Q: What does HISS give for Ti₆Si₂C (P4/mmm)?
A: The calculated band gap is 0.00 eV.

Task: estimate the TASK result for Ba₄SrAu₂S₄O₄ (Immm).
Answer: calculated band gap 1.61 eV

Task: estimate the DFT-HSE06 result for rock-salt ZnS (Fm-3m).
Answer: calculated band gap 0.73 eV
Experimentally, ZnS (phase not stated) has a band gap of 3.68 eV (bulk, approximate value).

Q: What does DFT-r2SCAN give for SnGeSeTe (R3m) (+3% biaxial strain in the (0001) plane)?
A: The calculated band gap is 0.56 eV.

Task: estimate the HISS result for PtNi₃ (R-3m).
Answer: calculated band gap 0.00 eV

Q: What does DFT (LDA) give for SrIn₂H₂ (P-3m1)?
A: The calculated band gap is 0.00 eV.

Task: estimate the r2SCAN+D4 result for Al₂S₃ (Cm).
Answer: calculated band gap 2.32 eV
When Al2S3 (P61) is measured, the band gap is 4.1 eV.

Q: What does r2SCAN+D3(BJ) give for ScGaTe₃ (Cmc2₁)?
A: The calculated band gap is 0.53 eV.

Q: What does DFT (LDA) give for KBrF₂ (P6₃/mmc) (at the lattice parameters of RbBrF₂)?
A: The calculated band gap is 2.61 eV.

Task: estimate the WC result for NaGaSe₂ (I4/mcm).
Answer: calculated band gap 1.63 eV

Q: What does DFT (LDA) give for CdSiPAs (I2₁2₁2₁) (at the lattice parameters of MgSiPAs)?
A: The calculated band gap is 0.97 eV.

Q: What does DFT-PBEsol give for Cr6Al2GaC3 (C2/m)?
A: The calculated band gap is 0.00 eV.